Crystal & Symmetry & System & Functional & Remark & net spin moment [μB per atom] \\
\hline
hexagonal MnTe2 & P63mc, No. 186 & - & r2SCAN+rVV10 & - & 1.05 \\
γ-MnS & - & at 2 GPa & mBEEF & not the ground state & 2.50 \\
BaIrGeO6 & P312 & -1% biaxial strain in the (0001) plane & rSCAN & - & 0.00 \\
Pt2MnGa & Fm-3m & - & TPSS & - & 1.04 \\
rhombohedral TiGaCr3Se8 & R3m, No. 160 & spins up-up-down & PBEsol & - & 0.23 \\
VFeNi2 & P4/mmm & - & rev-vdW-DF2 & doubtful & 0.22 \\
orthorhombic Ni5PdCo3Fe3 & Pmm2, No. 25 & at 16 GPa & PBEsol & - & 1.35 \\
monoclinic TiCr2Te2Se2 & Cm, No. 8 & -1.5% uniaxial strain along [100] & PBEsol & - & 0.91 \\
hexagonal Fe6BP2 & P-62m, No. 189 & spins ferromagnetic & HSE06 & - & 1.65 \\
monoclinic Mn2Pt3Co4 & C2/m, No. 12 & -3.6% biaxial strain in the (001) plane, other dimensions held & r2SCAN & - & 1.75 \\
rhombohedral KGdSe2 & R-3m, No. 166 & on the lattice of GdTlSe2 & B3PW91 & - & 1.75 \\
monoclinic Pt2VZrSe8 & P2/m, No. 10 & - & GAM & - & 0.10 \\